First-principles data

When HCOOH* dissociation to CHOH* + O* at the (111) surface of molybdenum is calculated with harmonic transition-state theory on optB88-vdW//rev-vdW-DF2 (remark: the same calculation in rev-vdW-DF2 missed its lab check on barriers), the log₁₀ of the forward rate constant k_f (s⁻¹) at 200 °C is 5.8, the log₁₀ of the forward rate constant k_f (s⁻¹) at 300 °C is 7.0, the log₁₀ of the forward rate constant k_f (s⁻¹) at 400 °C is 7.9, the log10 k_b (s⁻¹ per site, unit coverages) at 300 °C is 2.5 and the common logarithm of the reaction probability per molecule striking the surface from the gas at 300 °C is 0.0.
When CHC(O)CHCC(C)CC* dissociation to CCC(C)CCHC(C)O* + H* at the (10-11) surface of ruthenium is calculated with harmonic transition-state theory on rev-vdW-DF2 (remark: this method missed its lab check on barriers), the log₁₀ of the forward rate constant k_f (s⁻¹) at 200 °C is 8.8, the log₁₀ of the forward rate constant k_f (s⁻¹) at 300 °C is 9.8, the log₁₀ of the forward rate constant k_f (s⁻¹) at 400 °C is 10.5 and the log10 k_b (s⁻¹ per site, unit coverages) at 300 °C is 6.1.